When C8Si7Ta (R3m) is calculated with r²SCAN, the ΔEf is -0.2 eV per atom.